{"formula": "titanium disilicide (TiSi2)", "sg": "Fddd, #70", "case": "C54 cell with b < a < c, fully relaxed shear deformation in the (001)[110] slip system", "xc": "PBEsol", "remark": "not checked against measurements", "engineering shear strain γ at the ideal shear strength [%]": 23.6}
{"formula": "4-atom Pd nucleus on a Ru(0001) substrate", "case": "most stable three-dimensional or standing geometry", "xc": "r2SCAN+rVV10", "shortest Pd-Pd bond length in the cluster [Å]": 2.59, "distance to the nearest surface Ru atom [Å]": 2.57, "Q_Bader of the cluster [e]": -0.48, "cluster net spin magnetic moment from Hirshfeld analysis [μ_B]": 0.0, "energy to detach the cluster from the support with its shape held frozen (positive if bound) [eV]": 8.68}
{"formula": "PtScZn", "sg": "Cmcm, #63", "case": "relaxed using the r2SCAN functional, a the shortest axis and b the longest", "xc": "r2SCAN with spin–orbit coupling + Boltzmann transport with a constant mean free path", "remark": "the same calculation in r2SCAN missed its lab check", "Hall carrier concentration nH at 295 K (from the magnitude of the mean RH) [×10²² cm⁻³]": 6.58, "295 K Hall mobility per nm of MFP [cm²/Vs]": 0.647}
{"formula": "fragmentation of surface-bound PO into adsorbed O and P atoms on the Ni-terminated (100) facet of δ-Ni2Si (Miller indices for b < a < c)", "xc": "harmonic transition-state theory on r2SCAN+rVV10//rev-vdW-DF2", "remark": "the same calculation in rev-vdW-DF2 missed its lab check on barriers; the surface itself rearranges", "log10 of the site-normalized backward rate constant in s⁻¹ at unit coverages, 300 °C": 6.7}
{"formula": "hafnium(IV) silicate (HfSiO4)", "sg": "I41/amd, #141", "case": "vacancy–H defect pair (V_Hf–H_i), charge 0, spin 1/2, about C1 symmetry, nucleus: O with 1 Si at 1.63 Å and 2 Hf at 2.11 to 2.29 Å, 2.82 Å from the atom with the most spin", "xc": "r2SCAN on HSE06 geometries", "remark": "this charge is never the stable one; in a test radical the isotropic part was over 25% off the all-electron value", "isotropic part of the ¹⁷O hyperfine tensor [MHz]": -5.27, "A_dip(¹⁷O) (A∥ = A_iso + 2A_dip) [MHz]": -5.29}
{"formula": "gas-phase complex formed between Al(CH3)3 and Si(OH)(CH3)(OSiH3)2 before they react to yield Al(OSi(CH3)(OSiH3)2)(CH3)2 and CH4", "case": "singlet; second reactant: a molecular model of a silanol beside a methyl; surface modeled: a low-k organosilicate", "xc": "ωB97X-D3(BJ)", "Al–C distance (bond broken in the reaction) [Å]": 1.98, "Mayer bond order of the Al–C bond broken in the reaction": 1.04, "H–O distance (bond broken in the reaction) [Å]": 0.96, "Mayer bond order of the H–O bond broken in the reaction": 0.89, "d(Al–O) for the bond formed by the reaction [Å]": 2.01, "Mayer bond order of the Al–O bond formed in the reaction": 0.41}
{"formula": "reduced-density amorphous InGaZnO4 (ρ = 5.53 g cm⁻³)", "case": "O atom (bonded to 3 In and 1 Ga; 2.68 Å from the defect) at interstitial H (charge -1; as H on metal; nearest metals In at 2.0 Å, In at 2.0 Å, Zn at 2.4 Å, Zn at 2.9 Å and In at 3.1 Å)", "xc": "r2SCAN", "remark": "not checked against measurements; a learned potential made the glass; usually not the lowest form at this charge; without the cell's charged background, about 0.2 eV higher per unit of positive charge; with the core hole its sign may differ", "initial-state contribution to the O 1s binding energy shift from the average over O atoms in the defect-free film [eV]": 0.21, "defect-induced initial-state shift in the O 1s binding energy of the same atom [eV]": -0.02}
{"formula": "otherwise hydrogen-terminated germanium (001)-2×1 surface in which the first atom shares its dimer with one arsenic atom", "case": "reaction Cl* + H* → HCl(g) (recombinative desorption) at neighbouring atoms of two dimers in one row (Ge-Cl and Ge-H), hydrogen-free arsenic atom, 2.56 nm² lateral cell", "xc": "RPBE//r2SCAN+rVV10", "remark": "r2SCAN+rVV10 missed its lab check on barriers; no saddle was found", "Ea [eV]": 1.57}
{"formula": "nickel monosilicide (NiSi)", "sg": "Pnma, #62", "case": "V_Ni–B complex", "xc": "PBEsol on rescaled r2SCAN geometries", "remark": "not checked against measurements", "log10 of the vacancy-to-host-atom ratio at which half of the boron is trapped at 100 °C": -13.3, "log10 of the vacancy-to-host-atom ratio at which half of the boron is trapped at 400 °C": -7.5, "log10 of the vacancy-to-host-atom ratio at which half of the boron is trapped at 800 °C": -4.7}
{"formula": "gaseous La(iPrCp)2", "case": "name: bis(isopropylcyclopentadienyl)lanthanum", "xc": "ωB97M-V//ωB97X-D3(BJ)", "remark": "a ground state's spin is unsure; spin-contaminated; not a one-electron transition, so may not be a spectrum's first strong band", "energy change of the anion on relaxation from the neutral geometry [eV]": -0.10}
{"formula": "surface reaction CHCHCHCC_ads → CHCHCC_ads + CH_ads on Al3Ta(110), Al termination", "xc": "r2SCAN+rVV10//rev-vdW-DF2", "remark": "not checked against measurements", "ΔE_rxn (species adsorbed separately) [eV]": 0.52}
{"formula": "the reaction TaH2* → TaH* + H* on N-terminated ε-TaN(10-11)", "xc": "r2SCAN+rVV10//rev-vdW-DF2", "remark": "this method puts whole depositions too far uphill", "ΔE_rxn (species adsorbed separately) [eV]": 0.08}
{"formula": "gas-phase reaction Sc(OMe)3 → Sc(OMe)2 + OMe", "xc": "r2SCAN-D4//PBE0-D3(BJ)", "remark": "not checked against measurements", "bond dissociation enthalpy at 298 K [kJ mol⁻¹]": 450.5}
{"formula": "polar orthorhombic HfO2 whose cation sites are 3.12% Y and 3.12% Gd, with 1.56% of the O sites vacant to compensate", "case": "no applied stress, one quasirandom Hf30YGdO63 supercell, lowest-energy route found for polarity inversion of 32 f.u., path unconstrained", "xc": "HSE06 on r2SCAN+rVV10 geometries", "remark": "not checked against measurements", "ΔEsw (switching barrier) [meV per formula unit]": 62.0}
{"formula": "indium gallium oxide (amorphous, 2 In per 1 Ga)", "case": "O atom (bonded to 2 In and 1 Ga; 3.81 Å from the defect) at interstitial H (charge -1; as a hydroxyl; nearest metals Ga at 2.4 Å, In at 2.6 Å, In at 2.6 Å, Ga at 2.8 Å and In at 2.9 Å)", "xc": "LAK on r2SCAN geometries", "remark": "such values missed their lab check; a learned potential made the glass; metals trap two of the electrons, and in HSE06 such forms are almost never as stable as charge +1", "C_Q(¹⁷O) [MHz]": 4.06}
{"formula": "bare RuAl(110)", "case": "Br atom (in BrSi; bonded to Si) of reacted SiBr4 (split into BrSi (on Ru), 2 × Br (on Al and Ru) and Br (on Ru)), coverage 1.00 per nm²", "xc": "r2SCAN ΔSCF on r2SCAN+rVV10 geometries", "remark": "not checked against measurements; other products may be lower", "Br 3d5/2 binding energy shift relative to Br bonded to Si in gas-phase SiBr4 (work function of the adsorbate-free surface added) [eV]": -2.49, "Br 3d5/2 BE shift, initial-state part (adsorbate-free surface WF added, reference: Br bonded to Si in gas-phase SiBr4) [eV]": -0.20, "final-state contribution to the Br 3d5/2 core-level shift relative to Br bonded to Si in gas-phase SiBr4, with the work function of the adsorbate-free surface added [eV]": -2.29}